DFT results

InGaAl₂Sb₄ (space group #82)
functional: HSE06
remark: doubtful: the step to a band edge, which was taken from another method's bands, may not hold here
computed largest gap near E_F: 1.289 eV
computed energy gap between occupied and unoccupied states: 1.289 eV

Rb₂KNbO₄ (space group #121)
functional: HSE06
computed largest gap near E_F: 4.695 eV
computed energy gap between occupied and unoccupied states: 4.695 eV